DFT results

formula	symmetry	method	result
Li<sub>2</sub>AgPuCl<sub>6</sub>	R3	r²SCAN+U	spin splitting between the valence band edges 0.58 eV; CBM offset between the two spin channels 1.67 eV
Ni2Rh2AsP	P4mm	r²SCAN	modulus of rigidity 80.3 GPa; Young modulus 215 GPa; Poisson's ratio (μ) 0.34; mass density 9.52 g cm⁻³; incompressibility K 217 GPa; universal anisotropy factor A<sub>U</sub> 0.19